Computed values

crystal, space group, system, theory, computed energy band gap [eV]
InNiSb, "F-43m, No. 216", "(110) facet, slab thickness = 8.7 Å", DFT (PBEsol), 0.00
TiW3, Fm-3m, "(110) surface, 11.1 Å film", HSE06 hybrid DFT, 0.00